DFT results

| formula | symmetry | case | method | remark | result |
|---|---|---|---|---|---|
| AgP<sub>2</sub>VS<sub>6</sub> | - | Sb incorporated on the P sublattice (Sb<sub>P</sub>) in a sheet, 1 out of 4 | DFT (r2SCAN) | not the ground state; doubtful: the reference from which the result counts may be unsound | ΔE<sub>sub</sub> 1.4 eV |
| Ba<sub>5</sub>La<sub>3</sub>S<sub>8</sub> | R-3m, No. 166 | Cs incorporated on the Ba sublattice (Cs<sub>Ba</sub>) (site 2 of 3), 1 out of 10 | SG4 | doubtful: it includes the strain energy of another functional's geometry | ΔE<sub>sub</sub> 2.1 eV |
| TaRh2Al | I4/mmm | - | hybrid DFT (HSE06) | - | D(E) averaged from about 0.2 eV below to about 0.2 eV above E<sub>F</sub> 0.149 states/eV per atom |
| Ag<sub>2</sub>GeTe<sub>3</sub> (010) | Cc, No. 9 | 6.7-Å-thick slab | HSEsol+SOC | - | electron affinity (EA) 4.9 eV |
| MgPt<sub>6</sub>Bi | P4/mmm, No. 123 | neutral Mg interstitial (Mg<sub>i</sub>), supercell size: 32 atoms | DFT (r2SCAN) | - | D(E) averaged from about 0.4 eV below to about 0.4 eV above E<sub>F</sub> 0.457 states/eV per atom |
| SrAg<sub>2</sub>S<sub>2</sub> | P-3m1, No. 164 | Pb incorporated on the Sr sublattice (Pb<sub>Sr</sub>), 1 out of 9 | DFT (r2SCAN) | - | ΔE<sub>sub</sub> 3.7 eV |
| Ga<sub>5</sub>N<sub>2</sub>P<sub>3</sub> (100) | Imm2, No. 44 | 5.4-Å-thick slab | hybrid DFT (HSE06) | - | calculated E<sub>gap</sub> 1.5 eV |
| NbVC | C2/m | neutral Nb-on-V antisite, 36-atom cell, from the pure elements | r²SCAN+SOC | doubtful: it includes the strain energy of another functional's geometry | formation energy E<sub>f</sub> -0.2 eV |